Calculated properties

formula; case; functional; remark; result
polar Pca2₁ phase of ZrO2 with 3.12 cat.% Sr and 6.25 cat.% Nb; 0 GPa, one Zr29Nb2SrO64 quasirandom supercell, spatially uniform +P to −P switching, tetragonal pathway; LDA; not checked against measurements; "energy of the reversed state relative to the start, with the dopants left in place -4.8 meV per formula unit; spontaneous polarization (half the charge switched along c) 56.6 μC/cm²"
polar orthorhombic ZrO2 (space group 29) with a cation-site Ce fraction of 12.5%; film orientation (111), biaxial strain +2%, one Zr28Ce4O64 SQS, switching path: uniform, via tetragonal; r2SCAN+rVV10; not checked against measurements; "energy of the reversed state relative to the start, with the dopants left in place -2.2 meV per formula unit; spontaneous polarization (half the charge switched along c) 41.6 μC/cm²; spontaneous polarization (normal to the film) 23.7 μC/cm²"
polar Pca2₁ phase of ZrO2 with 6.25 cat.% Zn and 6.25 cat.% W; zero stress, single Zr28Zn2W2O64 SQS cell, homogeneous polarization switching with polar and spacer layers interchanged; LDA; not checked against measurements; "energy of the reversed state relative to the start, with the dopants left in place 7.9 meV per formula unit; spontaneous polarization (half the charge switched along c) 55.6 μC/cm²"
polar Pca2₁ phase of Hf0.5Zr0.5O2 with 6.25 cat.% Ba and 12.5 cat.% Nb; zero stress, single Hf13Zr13Nb4Ba2O64 SQS cell, homogeneous polarization switching with polar and spacer layers interchanged; r2SCAN; not checked against measurements; "energy of the reversed state relative to the start, with the dopants left in place -10.5 meV per formula unit; spontaneous polarization (half the charge switched along c) 46.6 μC/cm²"
polar orthorhombic (Pca21) ZrO2 with Sc on 6.25% of the cation sites and W on 3.12% of the cation sites; stress-free, one quasi-random Zr29Sc2WO64 cell, uniform polarization reversal with the polar and spacer layers swapping roles; r2SCAN+rVV10; not checked against measurements; "energy of the reversed state relative to the start, with the dopants left in place 1.3 meV per formula unit; spontaneous polarization (half the charge switched along c) 53.2 μC/cm²"
Y,F-codoped polar orthorhombic Hf0.5Zr0.5O2 (Pca2₁) with Y on 3.12% of cation sites and F on 1.56% of anion sites; zero stress, single Zr16Hf15YO63F SQS cell, homogeneous polarization switching with polar and spacer layers interchanged; PBEsol; not checked against measurements; "energy of the reversed state relative to the start, with the dopants left in place 16.1 meV per formula unit; spontaneous polarization (half the charge switched along c) 52.9 μC/cm²"
polar orthorhombic (Pca21) ZrO2 with Be on 3.12% of the cation sites and compensating vacancies on 1.56% of the O sites; (111)-oriented film at +2% epitaxial strain, biaxial, one Zr31BeO63 special quasirandom structure, uniform switching in which polar layers become spacers and vice versa; PBEsol; not checked against measurements; "energy of the reversed state relative to the start, with the dopants left in place -0.8 meV per formula unit; spontaneous polarization (half the charge switched along c) 40.3 μC/cm²"
Sc,F-codoped polar orthorhombic Hf0.5Zr0.5O2 (Pca2₁) with Sc on 3.12% of cation sites and F on 1.56% of anion sites; zero stress, single Zr16Hf15ScO63F SQS cell, homogeneous polarization switching with polar and spacer layers interchanged; r2SCAN; not checked against measurements; "energy of the reversed state relative to the start, with the dopants left in place 16.0 meV per formula unit; spontaneous polarization (half the charge switched along c) 50.9 μC/cm²"
polar Pca2₁ phase of HfO2 with 3.12 cat.% Y and 3.12 cat.% P; 0 GPa, one Hf30YPO64 quasirandom supercell, spatially uniform +P to −P switching, tetragonal pathway; r2SCAN+rVV10; not checked against measurements; "energy of the reversed state relative to the start, with the dopants left in place 5.5 meV per formula unit; spontaneous polarization (half the charge switched along c) 46.8 μC/cm²"
magnesium-doped wurtzite BeO (4.17% of cation sites); fully relaxed, one Be46Mg2O48 SQS, uniform switching through the layered hexagonal (P6_3/mmc) structure; r2SCAN; not checked against measurements; energy of the reversed state relative to the start, with the dopants left in place 0.0 meV per formula unit
polar Pca2₁ phase of HfO2 with 12.5 cat.% Y and 6.25 cat.% W; 0 GPa, one Hf26Y4W2O64 quasirandom supercell, spatially uniform +P to −P switching, tetragonal pathway; r2SCAN; not checked against measurements; "energy of the reversed state relative to the start, with the dopants left in place -0.3 meV per formula unit; spontaneous polarization (half the charge switched along c) 46.7 μC/cm²"
polar orthorhombic (Pca21) Hf0.5Zr0.5O2 with Sr on 3.12% of the cation sites and compensating vacancies on 1.56% of the O sites; (001)-oriented film at 0% epitaxial strain, biaxial, one Zr16Hf15SrO63 special quasirandom structure, uniform switching in which polar layers become spacers and vice versa; r2SCAN; not checked against measurements; "energy of the reversed state relative to the start, with the dopants left in place 18.6 meV per formula unit; spontaneous polarization (half the charge switched along c) 47.2 μC/cm²"